Computed values

Al2 Ru1 [#139], -1% (001) biaxial strain / GGA-PBE / atomic volume: 13.8 Å^3/atom
S2 Te2 V1 Zr1 [#156] / PBE+D3(BJ) / magnetization M: 0.04 Bohr magnetons per atom
La1 Nb1 O4 [#115] / GGA-PBEsol / density: 6.635 g cm⁻³ / average nearest-neighbor distance: 2.150 Å / unit-cell parameter a: 3.605 Å / cell length c: 5.695 Å / average nearest-neighbor distance at the 4-coordinate La site: 2.277 Å [expt.: La1 Nb1 O4 (monoclinic, C2/c): density 5.906 g/cm³ (powder, X-ray density, XRD unit cell)]
BaAlGe [P-6m2] / PET-MAD-S 1.6 (machine-learned potential) / polycrystalline shear modulus in the Voigt-Reuss-Hill approximation: 36.05 GPa / Hill Young's modulus EH: 87.45 GPa / elastic tensor component C11: 107.8 GPa / elastic tensor component C12: 28.65 GPa / elastic tensor component C13: 25.47 GPa / elastic tensor component C33: 85.36 GPa